DFT results

## low-density amorphous InGaZnO4 (5.24 g/cm³), Ga atom (bonded to 4 O at 1.85 to 1.97 Å), defect-free, quenched sample 1
HSE06 on r2SCAN geometries results
remark: such values missed their lab check; a learned potential made the glass
quadrupole interaction constant C_Q of the ⁷¹Ga nucleus: -22.9 MHz